MACE-MPA-0 (machine-learned potential) gives ZrSiCSn (#156) (remark: without LO-TO splitting) a highest zone-center phonon of 679 cm⁻¹.

PET-OMat-S (machine-learned potential) gives NbMg₄O₅ (#87) (remark: without LO-TO splitting) a highest zone-center phonon of 549 cm⁻¹.

DFT (PBEsol) predicts that TiCdLiNaO₄ (#82) (-3% equibiaxial strain in (001)) (remark: without LO-TO splitting) has a highest zone-center phonon of 729 cm⁻¹.

rev-vdW-DF2 predicts that aluminum monosulfide (#166) (remark: without LO-TO splitting) has a highest zone-center phonon of 489 cm⁻¹.

EAM (force field) predicts that Pt2Au3 (R-3m) (+2% biaxial strain in the (0001) plane) (remark: without LO-TO splitting) has a highest zone-center phonon of 157 cm⁻¹.

MACE-MPA-0 (machine-learned potential) predicts that Pb₂Mn (#140) (sheared by +3% between the [110] and [001] axes) (remark: without LO-TO splitting) has a highest zone-center phonon of 112 cm⁻¹.

DFT (PBEsol) gives AgSnF6 (P-1) (+3% biaxial strain in the (001) plane) (remark: without LO-TO splitting) a highest zone-center phonon of 579 cm⁻¹.

r2SCAN meta-GGA gives Ba3Sc2ZrO9 (P-3m1) (+4.5% biaxial strain in the (11-20) plane) (remark: without LO-TO splitting) a highest zone-center phonon of 664 cm⁻¹.